| formula | symmetry | system | theory | remark | result |
|---|---|---|---|---|---|
| NiAl | Pm-3m, no. 221 | randomly placed Al atoms on Ni sites, c = 11.8/100 per lattice site, or 24% relative to Ni sites only | DFT-PBEsol | a cell changed shape, which a film might not allow | typical spacing from one nickel atom to the closest other nickel atom 2.78 Å; typical nearest-neighbor distance from Ni to Al 2.44 Å; typical spacing from one aluminum atom to the closest other aluminum atom 2.63 Å |
| NiSi2 | Fm-3m | antisite disorder, long-range order parameter 0.74, where 1 is ordered and 0 random | DFT-PBEsol | - | typical spacing from one nickel atom to the closest other nickel atom 2.53 Å; typical nearest-neighbor distance from Ni to Si 2.28 Å; typical spacing from one silicon atom to the closest other silicon atom 2.51 Å |
| NiSi | Pnma, no. 62 | antisite disorder, degree of long-range order η = 0.90, 1 for perfect order, 0 for a random alloy | DFT-PBEsol | - | typical spacing from one nickel atom to the closest other nickel atom 2.60 Å; typical nearest-neighbor distance from Ni to Si 2.27 Å; typical spacing from one silicon atom to the closest other silicon atom 2.60 Å |
| Ni$_{2}$Al$_{3}$ | P-3m1, no. 164 | randomly placed Al atoms on Ni sites, c = 12.0/100 per lattice site, or 30% relative to Ni sites only | DFT-PBEsol | many defects may have changed form on relaxing | typical spacing from one nickel atom to the closest other nickel atom 2.77 Å; typical nearest-neighbor distance from Ni to Al 2.39 Å; typical spacing from one aluminum atom to the closest other aluminum atom 2.62 Å |